Calculated properties

Crystal  System  Method  Remark  Enthalpy of reaction at 298 K [eV]
reaction Ni(CH<sub>2</sub>CHCH<sub>2</sub>)<sub>2</sub>(gas) + 2 SiH<sub>3</sub>N(CH<sub>3</sub>)<sub>2</sub>(gas) ⟶ NiSi<sub>2</sub>(solid) + 2 CH<sub>3</sub>NCH<sub>2</sub>(gas) + 3 C<sub>2</sub>H<sub>2</sub>(gas) + 6 H<sub>2</sub>(gas)  -  ωB97M-V with measured sublimation enthalpies and rev-vdW-DF2's formation energy of the solid  this method missed its lab check  6.27
reaction RuCp2(g) + chd(g) → Ru(s) + C6H6(g) + 2 CpH(g)  chd: 1,3-cyclohexadiene  ωB97M-V with measured sublimation enthalpies  this method missed its lab check  -0.12
reaction Pt(CH3)3Cp(g) + SiH3N(CH3)2(g) → PtSi(s) + CpH(g) + CH3NCH2(g) + 3/2 C2H4(g) + 3 H2(g)  -  ωB97M-V with measured sublimation enthalpies and rev-vdW-DF2's formation energy of the solid  this method missed its lab check  -0.55
reaction MoO2F2(g) + CH3OH(g) → Mo(s) + CO2(g) + H2O(g) + 2 HF(g)  -  ωB97M-V with measured sublimation enthalpies  this method missed its lab check  -0.55
reaction Ti(N(CH3)2)4(g) + 3/2 [Al(N(CH3)2)3]2(g) → Al3Ti(s) + 13 CH3NCH2(g) + 13/2 H2(g)  -  ωB97M-V with measured sublimation enthalpies and rev-vdW-DF2's formation energy of the solid  this method missed its lab check  19.71
reaction Rh(acac)(cod)(g) + 41/6 Zn(C2H5)2(g) → Rh(s) + 41/6 Zn(g) + CH2CO(g) + 56/3 C2H4(g) + CO(g) + 16/3 H2(g)  acac: acetylacetonate, cod: 1,5-cyclooctadiene  CCSD(T) with measured sublimation enthalpies  -  18.58
reaction IrH(PF3)4(g) + 1/2 N2H4(g) → Ir(s) + 4 PF3(g) + NH3(g)  -  ωB97M(2) with measured sublimation enthalpies  the same calculation in ωB97M-V missed its lab check  2.10
the reaction Ni(CH2CHCH2)Cp(g) + SiH3N(CH3)2(g) → NiSi(s) + 8/5 CpH(g) + CH3NCH2(g) + 11/5 H2(g)  -  ωB97M-V with measured sublimation enthalpies and rev-vdW-DF2's formation energy of the solid  this method missed its lab check  -0.64